| crystal | space group | system | theory | remark | energy of substitution [eV] |
|---|---|---|---|---|---|
| BaMg6Zn4 | P-6m2 | tin substitutional on zinc (8-fold site), 1 in every 12 substituted | rVV10 | doubtful: it includes the strain energy of another functional's geometry | -0.4 |
| Hf2O | Pnnm | nitrogen substitutional on oxygen, 1 in every 8 substituted | MACE-MPA-0 (machine-learned potential) | - | 1.7 |